Within LDA, CaNiS2 (space group Cmcm) (remark: doubtful: it includes the strain energy of another functional's geometry) is found to have an E$_{form}$ of -1.3 eV/atom.
Within HSE06, Y2RhAgAl4 (space group Amm2) (remark: doubtful: it includes the strain energy of another functional's geometry) is found to have an E$_{form}$ of -0.7 eV/atom.